First-principles data

hybrid DFT (HSE06) predicts that Tl₃Ca₃SeS₂Cl₃ (space group Cm) (-2% [100] uniaxial strain) has a calculated smallest direct gap of 3.520 eV.
DFT (PBEsol) gives ordered Na₀.₅Cs₀.₅SrCl₃ (space group R3) (same cell size and shape as NaSr₂TlCl₆) a lowest optical phonon at the zone centre (negative if imaginary) of 39.78 cm⁻¹, a mean electronic relative permittivity of 2.679, a long-wavelength refractive index (mean over directions) of 1.637 and a birefringence (extraordinary less ordinary index) of -0.008.